Calculated properties

An Al atom occupying a Ni lattice site (Al_Ni) in CaCu4Ni2 [I4/mmm, No. 139] (1 in 8) was studied in PBEsol, where its density of states within about 0.4 eV of the Fermi level equals 0.546 states/eV per atom.
Co substituting for Ni in NiAl2O4 [Fd-3m] (25% Co) was studied in PBEsol (remark: doubtful: the cells may differ in a second way, such as a distortion that only some of them made, so their differences needn't come from the stated change), where its density of states within about 0.4 eV of the Fermi level equals 0.428 states/eV per atom.